Computed values

1. freestanding (11-20)-oriented film of wurtzite GaN (P63mc, 10 cation layers thick), HCl coverage of 1 per 29 Å² on each side: PBEsol on r2SCAN+rVV10 geometries (remark: not checked against measurements; sensitive to the arrangement of H) absolute difference in E_vac between the top and bottom surfaces 0.00 eV
2. H2O/2OH defect from one additional water molecule in amorphous In-Ga-Zn-O (cation composition 3:1:1), charge 0, as two hydroxyls, with O bonded to Zn at 2.05 Å, In at 2.10 Å, In at 2.53 Å, and O bonded to In at 2.19 Å, In at 2.22 Å, In at 2.33 Å: r²SCAN (remark: a learned potential made the glass) highest harmonic vibrational frequency of the defect atoms (host fixed) 3252 cm⁻¹, mean Bader charge on those oxygen atoms -1.29 e
3. gas-phase ion-pair formation e⁻ + MoO2(OiPr) → MoO2⁻ + OiPr⁺ (rearranged) + e⁻: r2SCAN-D4//ωB97X-D3(BJ) (remark: not checked against measurements) thermochemical onset at 0 K 8.21 eV
4. β-Ga2O3(-201) slab in vacuum (6 cation layers, bulk space group C2/m), hkl for a 12.2 × 3.0 × 5.8 Å cell, 2×1 in-plane cell, +2 HF per face per 45 Å²: LDA on r2SCAN+rVV10 geometries (remark: not checked against measurements; sensitive to the arrangement of H) absolute difference in E_vac between the top and bottom surfaces 0.00 eV
5. the gas-phase reaction AsH2(CF3) → AsH2 + CF3: PBE0-D3(BJ) length of the As-C bond to the dissociating ligand before dissociation 2.006 angstrom, total Wiberg-Mayer bond order to the dissociating ligand 0.91, relaxed force constant of the breaking bond 229 N/m, Bader charge of the leaving ligand in the reactant -0.39 e, electronic dissociation energy to unrelaxed fragments 279 kJ/mol
6. (001)-oriented polar orthorhombic Hf0.5Zr0.5O2 (space group Pca2_1) between short-circuited (110)-oriented aluminum electrodes, 8 cation planes thick, ordered alloy, fcc Al strained to fit the film, abrupt single-domain model, polarization counted from cubic fluorite, at the interface that the polarization points away from: r2SCAN+rVV10 (remark: not checked against measurements; the electrode is strained by up to 6.9%; an electrode reconstructed) N_contacts/A for Zr(film)–Al(electrode) 10.1 per nm², minimum Zr(film)–Al(electrode) interatomic distance d_min 3.06 angstrom, average Zr(film)–Al(electrode) bond length 3.16 angstrom
7. Mg/Si co-substituted wurtzite GaN with cation-site fractions of 12.5% Mg and 12.5% Si, σ = 0, monodomain, single SQS configuration, Ga36Mg6Si6N48: HSE (remark: the same calculation in r2SCAN+rVV10 missed its lab check) piezoelectric charge constant d33 3.1 pm/V, piezoelectric charge constant d31 -1.5 pm/V, piezoelectric charge constant d15 -3.0 pm/V, d33,f piezo coefficient of a clamped thin film (c-axis direction) 2.32 pm/V
8. gaseous MoH3⁻, quintet, anion of: molybdenum trihydride: ωB97X-D3(BJ) ω_1 (harmonic, 6 modes in ascending order) 234 cm⁻¹, ω_2 (harmonic, 6 modes in ascending order) 355 cm⁻¹, ω_3 (harmonic, 6 modes in ascending order) 578 cm⁻¹, ω_4 (harmonic, 6 modes in ascending order) 1284 cm⁻¹, ω_5 (harmonic, 6 modes in ascending order) 1528 cm⁻¹, ω_6 (harmonic, 6 modes in ascending order) 1628 cm⁻¹
9. single Br_Mo defect on a site 0.7 Å under the stepped (321) surface of Mo, Br moves off-site on relaxation: RPBE on rescaled rev-vdW-DF2 geometries (remark: the same calculation in rev-vdW-DF2 missed its lab check on pure metals) Br_Mo defect formation energy with chemical potentials fixed by gas-phase HBr minus ½ H2 for Br and the elemental solid for Mo -0.62 eV, segregation energy relative to the equivalent site 4.0 Å below the surface (negative if this site is favored) -4.86 eV
10. an O vacancy near the interface of amorphous HfO2 on amorphous InGaZnO4, 5.2 Å into the amorphous InGaZnO4 from interface 2, at a site bonded to 1 Ga + 2 In: HISS (remark: one site in one model; the glass itself may hold the carrier; includes a wider rearrangement of the stack; not converged with the cell's size; a lower structure may be missing; the same calculation in HSE06 missed its lab check) thermodynamic charge-state transition energy (+2/0) measured from the valence band top of amorphous InGaZnO4 3.34 eV
11. Ru in P63/mmc, interstitial nitrogen at the prism-plane ⟨a⟩-type edge dislocation, 1/3⟨11-20⟩(1-100) slip system, line direction ξ = [0001], 1 defect per 8.5 Å of line length: GGA-PBEsol distance between N and its closest neighboring atom at the core 1.95 angstrom, Löwdin Q(N), core site -0.61 e, distance of the lowest-energy site from the dislocation core centre 1.5 angstrom, ΔV/V (Voronoi) of its most favorable site in the clean core 10.6 %
12. gaseous BI2, name: boron diiodide: ωB97X-D3(BJ) vibrational zero-point energy 0.086 eV
13. gas-phase electron-impact dissociative ionization e + Sn(GeH3)Cl3 → SnCl3⁺ + GeH3 + 2e: ωB97M-V//ωB97X-D3(BJ) (remark: not checked against measurements) thermochemical onset at 0 K 11.29 eV
14. a free-standing (001) film of 8 cation layers cut from polar orthorhombic (Pca21) HfO2, polar axis c, with 1 × (OH⁻ added on the positive face and H⁺ added on the negative face) per 26 Å² cell: r2SCAN+rVV10 (remark: not checked against measurements) E_surf (mean of both faces, relative to the crystal and free H2O at 0 K) 1.6 J/m², ΔE vs. bulk m-phase (P21/c) and free H2O at 0 K 365.6 meV per cation, E_rel of the parent crystal (reference: bulk monoclinic P21/c) 44.8 meV per cation
15. OH-terminated α-cristobalite SiO2(101) with 4.9 single Si-OH groups per nm², cell's unreacted O-H bonds (4, held in place) around the step Mo(CO)6 → Mo(CO)5* + CO, supercell cross-section 1.6 nm²: PBEsol Born charges (remark: not checked against measurements; the product may have lower forms; rough, from few k-points) total integrated IR intensity of their stretching bands after the step (out-of-plane polarization) 27 km/mol
16. a free-standing (111) film of 5 cation layers cut from polar orthorhombic (Pca21) Hf0.5Zr0.5O2, polar axis c, Hf and Zr in alternate planes, at +3% biaxial strain, bare: r2SCAN+rVV10 (remark: not checked against measurements) normal stress along the film's 7.36 Å in-plane cell edge for bulk material under identical strain (compression negative) 8.70 GPa, tension-positive in-plane stress of the strain-matched bulk at right angles to the 7.36 Å cell edge 8.51 GPa, bulk shear stress magnitude τ at the same strain (in-plane, along the 7.36 Å cell edge) 1.16 GPa
17. anion-doped polar o-Hf0.5Zr0.5O2 with 3.12% of the anion sites occupied by N and 1.56% of the O sites vacant as charge compensation, stress-free cell, one SQS of composition Hf16Zr16O61N2, uniform +P to -P reversal, polar ↔ spacer layers: r2SCAN+rVV10 average anion displacement relative to the cations 0.553 angstrom, effective charge per anion over the polarisation reversal path -1.99 e
18. bare Cu2O(111), ordered monolayer of the thiol C10H5F17S (R-SH → RS* + H*, R = 1H,1H,2H,2H-perfluorodecyl, H* on a surface anion), 3.23 molecules per nm², 1 per cell: rev-vdW-DF2 (remark: this kind of calculation missed its lab check; such tilts were far too large; a non-stoichiometric surface may be more stable; includes a rearrangement of the surface) tilt angle of the tails relative to the surface normal 39 °
19. cleavage of bromine from surface-bound SiBr3N(CH3)2, with SiBr2N(CH3)2 and Br both staying adsorbed, on tetragonal WSi2(112) terminated by silicon: RPBE//rev-vdW-DF2 (remark: the reactant is unbound in this method, so this means little) intrinsic activation energy of the surface step, from the adsorbed reactant 0.65 eV
20. intermetallic Al2Y in Fd-3m, missing Y atom (v_Y): PBEsol + defect scattering theory (remark: not checked against measurements) residual resistivity per atomic percent in the dilute limit 37.8 μΩ cm per at.%
21. titanium nitride (TiN) in Fm-3m, self-supporting film (orientation (100), thickness 1.06 nm), 5-layer slab: PBEsol on rescaled r2SCAN geometries (remark: this method missed its lab check on elements' work functions) work function 2.93 eV
22. beta-Si3N4, Hg atom occupying a Si lattice site (Hg_Si), N↑ − N↓ equivalent to 1 μB at q = -1 and 0 μB at q = -2: HISS (remark: from an extrapolated curve; such barriers missed their lab check, and real ones can be far lower) classical hole trapping barrier from configuration-coordinate potential energy curves, defect charge -2 before capture 0.92 eV
23. amorphous HfAl2O5, reaction Al-O + NH3 → Al-NH2 + H-O of one molecule with one Al-O bond, at one 1.85 Å bond picked as typical, with the attacked Al bonded to 5 O, and the leaving O to 3 Al at angles of 100° and 131° to the bond: rev-vdW-DF2 on r2SCAN+rVV10 geometries (remark: not checked against measurements; a learned potential made the glass; other bonds change too; the search is unsure in glasses with a metal) energy of the molecular precursor state relative to the gas-phase molecule plus the empty glass 0.86 eV
24. Ti2AlC MAX phase, (10-11) surface orientation, [-12-10] transport direction, no grain boundaries, purely diffuse surface scattering: r2SCAN + a Boltzmann size-effect model (remark: not checked against measurements; its bulk resistivity comes from a calculation that missed its lab check) ρ_film (5 nm, 295 K) 23.5 μΩ-cm, ρ_film (10 nm, 295 K) 15.8 μΩ-cm, ρ_film (20 nm, 295 K) 11.8 μΩ-cm
25. clean Ge(001)-2×1, reaction AsH2C(CH3)3(g) → AsHC(CH3)3* + H* (dissociative adsorption) at the two atoms of one dimer (bare Ge and bare Ge), 2.56 nm² cell: r2SCAN+rVV10 (remark: not checked against measurements) precursor-state adsorption energy before reaction (negative = bound) -1.29 eV, E_rxn (product vs. separated reactants) -1.93 eV
26. the reaction RhCl(PF3)2* + Si* → Rh(PF3)2* + SiCl* on Rh(111) precovered with 10.2 Si per nm², 1.57 nm² cell: optB88-vdW//rev-vdW-DF2 (remark: the same calculation in rev-vdW-DF2 missed its lab check on clean surfaces' barriers; an adsorbed state may be short-lived; it may split as it lands; the surface itself rearranges; the barrier may be too low, as DFT didn't follow the whole path) E_act vs. separately adsorbed reactants 0.47 eV
27. polar orthorhombic (Pca21) ZrO2 with Ca on 3.12% of the cation sites and compensating vacancies on 1.56% of the O sites, (111) film at +1% biaxial strain, one quasi-random Zr31CaO63 cell, uniform polarization reversal with oxygen crossing the cation planes, through Pbcm: GGA-PBEsol (remark: not checked against measurements) ferroelectric switching energy barrier 139.4 meV per formula unit, total energy change on polarization reversal with the dopant configuration frozen -0.5 meV per formula unit, spontaneous polarization Ps (half the switched charge along c) 66.7 μC/cm2
28. near-interface Si dangling bond backed by three C, SiO2 on 4H-SiC(1-100), 0.3 Å into the 4H-SiC from interface 2, total charge 0, reaction: Si• + H2 → Si-H + H: HSE06 + transition-state theory with a kT/h prefactor (remark: one path at one site in one model; this method missed its lab check) lg(kf/s⁻¹), ZPE-corrected, at 125 °C 4.6, lg(kf/s⁻¹), ZPE-corrected, at 400 °C 8.2
29. [Y(C4H4O6)(H2O)5]⁺ dissolved in water, dodecahedral, singlet, ligand bound by 1 alcohol OH and 2 carboxyl O, protonated at alcohol O and coordinated alcohol O; ligand, in any protonation state: L-tartrate: ωB97M-V/SMD//B3LYP-D4 with no outer waters Y partial atomic charge (IAO) 1.43 e, intrinsic atomic orbital charge on the L-tartrate ligand -1.31 e, IAO charge per coordinated H2O (avg.) 0.18 e, intrinsic atomic orbital (IAO) charge of the most positive hydrogen 0.436 e
30. reaction MoF3Cl3(g) + e⁻ → MoF3Cl2⁺(g) + Cl⁻(g) + e⁻: r2SCAN-D4//ωB97X-D3(BJ) (remark: not checked against measurements) thermochemical onset at 0 K 7.72 eV
31. an isolated pair of neutral H and Zr atoms, lowest electronic state found, classical scattering by the repulsive part of the potential, Zr striking H at rest, by laboratory energy: scalar-relativistic r2SCAN (remark: not checked against measurements) nuclear stopping cross section at 9150 eV 219 eV Å², nuclear stopping cross section at 27450 eV 297 eV Å², nuclear stopping cross section at 91500 eV 325 eV Å², nuclear stopping cross section at 274500 eV 308 eV Å²
32. amorphous Al2O3 surface with an OH density of 7.2 nm⁻², reaction Mo(C6H6)2 → Mo(C6H6)* + C6H6 at a full inhibitor layer of aniline (bound by aniline + OH* → C6H6N* + H2O; 4.5 per nm²), lateral cell area 1.11 nm², under 10 Pa of gas: transition-state theory on optB88-vdW//r2SCAN+rVV10 (remark: not checked against measurements; a structure isn't fully relaxed; a surface atom is drawn up, over an unknown barrier; from a constrained structure, not a true saddle; one patch of a glass that a learned potential made; the final products' energy is unknown; the slab has a lower form; with estimated vibrations) log10(net TOF / s⁻¹) at 150 °C, without competing reactions -105.0, log10(net TOF / s⁻¹) at 250 °C, without competing reactions -84.7, log10(net TOF / s⁻¹) at 350 °C, without competing reactions -71.0